Computed values

r2SCAN meta-GGA gives the Sc-Co-Rh compound Sc5Co4Rh in P4/mmm, tetragonal a nearest-neighbour bond length d(Sc–Co) of 2.72 Å and a nearest-neighbour bond length d(Sc–Rh) of 2.77 Å.
r2SCAN meta-GGA gives the Mg-W-Ir compound Mg5WIr6 in Immm, orthorhombic a nearest-neighbour bond length d(W–Ir) of 2.61 Å and a nearest-neighbour bond length d(Mg–Ir) of 2.65 Å.
r2SCAN meta-GGA predicts that B2CuO6Sn in P-1, triclinic has a nearest-neighbour bond length d(B–O) of 1.36 Å, a nearest-neighbour bond length d(Cu–O) of 2.00 Å and a nearest-neighbour bond length d(Sn–O) of 2.02 Å.
r2SCAN meta-GGA gives the cobalt rhodium silicide CoRhSi in Cmcm, orthorhombic a distance between nearest cobalt atoms of 2.37 Å, a nearest-neighbour bond length d(Co–Si) of 2.38 Å and a nearest-neighbour bond length d(Rh–Si) of 2.44 Å.
r2SCAN+U predicts that the chromium hafnium tantalum oxide CrHfTaO6 in P4_2nm, tetragonal has a nearest-neighbour bond length d(Ta–O) of 1.97 Å, a nearest-neighbour bond length d(Cr–O) of 2.00 Å and a nearest-neighbour bond length d(Hf–O) of 2.06 Å.
r2SCAN meta-GGA predicts that the Fe-Zn compound Fe2Zn in I4/mmm, tetragonal has a distance between nearest iron atoms of 2.44 Å and a nearest-neighbour bond length d(Fe–Zn) of 2.57 Å.
r2SCAN meta-GGA gives YNiZn2 in Cmcm a nearest-neighbour bond length d(Ni–Zn) of 2.50 Å and a nearest-neighbour bond length d(Y–Ni) of 2.65 Å.
r2SCAN meta-GGA gives the Pd-In compound Pd5In2 in Pnma, orthorhombic a nearest-neighbour bond length d(Pd–In) of 2.69 Å and a distance between nearest palladium atoms of 2.79 Å.
r2SCAN meta-GGA gives Ti3VMo4 in Immm a nearest-neighbour bond length d(V–Mo) of 2.58 Å and a nearest-neighbour bond length d(Ti–Mo) of 2.64 Å.
r2SCAN meta-GGA gives ordered Mg0.5Zn0.5TiPd2 in R-3m, rhombohedral a nearest-neighbour bond length d(Ti–Pd) of 2.65 Å, a nearest-neighbour bond length d(Pd–Zn) of 2.68 Å and a nearest-neighbour bond length d(Mg–Pd) of 2.71 Å.
r2SCAN+rVV10 predicts that Rb2PtBr3Cl in Amm2 has a nearest-neighbour bond length d(Pt–Cl) of 2.33 Å, a nearest-neighbour bond length d(Pt–Br) of 2.44 Å and a nearest-neighbour bond length d(Rb–Cl) of 3.32 Å.
r2SCAN meta-GGA predicts that ordered LiI0.25Cl0.75 in Pmn2_1, orthorhombic has a nearest-neighbour bond length d(Li–Cl) of 2.36 Å and a nearest-neighbour bond length d(Li–I) of 2.74 Å.
r2SCAN+U+rVV10 gives Na2Co2(C2O4)3·2H2O in P2_1/c, monoclinic a nearest-neighbour bond length d(H–O) of 0.98 Å, a nearest-neighbour bond length d(C–O) of 1.24 Å, a nearest-neighbour bond length d(Co–O) of 2.05 Å and a nearest-neighbour bond length d(Na–O) of 2.29 Å.
r2SCAN meta-GGA gives N3PTi4 in P6_3/mmc, hexagonal a nearest-neighbour bond length d(Ti–N) of 2.11 Å and a nearest-neighbour bond length d(Ti–P) of 2.48 Å.
r2SCAN+rVV10 gives GaSiTe in R-3m a nearest-neighbour bond length d(Ga–Si) of 2.39 Å and a nearest-neighbour bond length d(Ga–Te) of 2.64 Å.
r2SCAN+U gives the copper iron gold oxide CuFeAu2O6 in C2/c, monoclinic a nearest-neighbour bond length d(Cu–O) of 1.91 Å, a nearest-neighbour bond length d(Fe–O) of 1.91 Å and a nearest-neighbour bond length d(Au–O) of 1.95 Å.
r2SCAN meta-GGA gives Ba2YGaO5 in P21/c a nearest-neighbour bond length d(Ga–O) of 1.84 Å, a nearest-neighbour bond length d(Y–O) of 2.18 Å and a nearest-neighbour bond length d(Ba–O) of 2.64 Å.
r2SCAN meta-GGA predicts that the calcium tin sulfide Ca4SnS5 in I4, tetragonal has a nearest-neighbour bond length d(Sn–S) of 2.70 Å and a nearest-neighbour bond length d(Ca–S) of 2.84 Å.
r2SCAN meta-GGA predicts that the lanthanum manganese silicide La2Mn3Si5 in P-1, triclinic has a nearest-neighbour bond length d(Mn–Si) of 2.39 Å and a nearest-neighbour bond length d(La–Si) of 3.07 Å.
r2SCAN+rVV10 gives C16H18ClNO3 in P-1 a nearest-neighbour bond length d(H–O) of 0.97 Å, a nearest-neighbour bond length d(H–N) of 1.05 Å, a nearest-neighbour bond length d(C–H) of 1.08 Å, a nearest-neighbour bond length d(C–O) of 1.23 Å, a distance between nearest carbon atoms of 1.36 Å and a nearest-neighbour bond length d(H–Cl) of 2.01 Å.
r2SCAN meta-GGA predicts that Mg4Ga15Al in P4/mmm has a nearest-neighbour bond length d(Ga–Al) of 2.87 Å, a distance between nearest gallium atoms of 2.87 Å and a nearest-neighbour bond length d(Mg–Ga) of 2.92 Å.
r2SCAN+U+rVV10 predicts that Rb3Ag2MnCl9 in P-3m1 has a nearest-neighbour bond length d(Mn–Cl) of 2.44 Å, a nearest-neighbour bond length d(Ag–Cl) of 2.53 Å and a nearest-neighbour bond length d(Rb–Cl) of 3.53 Å.
r2SCAN meta-GGA gives the Ti-Co-Ag compound Ti5Co4Ag in P4/mmm, tetragonal a nearest-neighbour bond length d(Ti–Co) of 2.56 Å and a nearest-neighbour bond length d(Ti–Ag) of 2.91 Å.
r2SCAN meta-GGA predicts that the uranium iridium silicide UIr2Si2 in P4/nmm, tetragonal has a nearest-neighbour bond length d(Ir–Si) of 2.36 Å and a nearest-neighbour bond length d(U–Ir) of 3.14 Å.